Calculated properties

AlN(0001), with NH2 on three in four of the top Al atoms and NH3 on the rest, carrying the product of N-H* + Ru(cymene)(chd) → N-Ru(cymene)(chd·H)*, reaction Ru(cymene)(chd·H)* + H2 → Ru(chd·H)(H2)* + cymene (with the co-reactant's H-H bond parted), A = 1.00 nm² per cell; rev-vdW-DF2//r²SCAN+rVV10 (remark: not checked against measurements; a lower path may exist; a structure isn't fully relaxed; crowded by its periodic images; the ligand could probably leave far faster unaided; the polar slab has an unscreened field; the precursor's own reaction is doubtful; the reference surface relaxed to a lower form); largest barrier from a minimum on the path itself 0.15 eV
Mo(110) (clean surface), reaction C8H18O3P* + H2 → OctPO3H2 + H* at a full inhibitor layer of octylphosphonic acid (bound by OctPO3H2 → PC8H18O3* + ½ H2; 5.9 per nm²), A = 1.54 nm² per cell; r²SCAN+rVV10 (remark: this method missed its lab check on layers' densities and losses; other bonds change too); largest barrier from a minimum on the path itself 0.91 eV; reaction energy (from the separated reactants to the separated products) 1.68 eV; desorption energy of the gaseous product 0.59 eV
wz-CoO(0001) with 5.7 bridging OH nm⁻², as a model of the native oxide on cobalt, reaction C2H5O* → C2H4 + OH* at a full inhibitor layer of ethanol (bound by EtOH + OH* → C2H5O* + H2O; 5.7 per nm²), A = 1.40 nm² per cell; rev-vdW-DF2//r²SCAN+rVV10 (remark: r2SCAN+rVV10 missed its lab check on layers' densities and losses; the reference surface relaxed to a lower form; this method nearly closes the oxide's gap); largest barrier from a minimum on the path itself 2.00 eV; desorption energy of the gaseous product 0.70 eV